CuCrHfS4 [Imma]; DFT (r2SCAN); band centre from the valence band top (filled shells, S 3p): -3.62 eV
BaAgCmSe3 [Cmcm]; r²SCAN+rVV10; band centre from the valence band top (filled shells, Cm 5f): -2.83 eV; electrons per atom (filled shells, Se 4p): 4.9; band centre from the valence band top (filled shells, Se 4p): -2.13 eV
Tl2Cd3Br8 [C2/m]; r²SCAN+rVV10; band centre from the valence band top (filled shells, Br 4p): -1.73 eV
BeCdGe2P4 [I-4]; DFT (r2SCAN); band centre from the valence band top (filled shells, P 3p): -3.07 eV
KLiAgPS4 [I-4]; DFT (r2SCAN); band centre from the valence band top (filled shells, S 3p): -2.85 eV
TlIBr3 [P-1]; r²SCAN+rVV10; band centre from the valence band top (filled shells, Br 4p): -1.75 eV
RbGe3As3 [Pnma]; r²SCAN+rVV10; band centre from the valence band top (filled shells, As 4s): -10.74 eV; electrons per atom (filled shells, As 4p): 3.6; band centre from the valence band top (filled shells, As 4p): -3.10 eV
tetradymite-type Sb2Te2Se; r²SCAN+rVV10; band centre from the valence band top (filled shells, Te 5p): -2.90 eV; electrons per atom (filled shells, Se 4p): 4.5; band centre from the valence band top (filled shells, Se 4p): -3.24 eV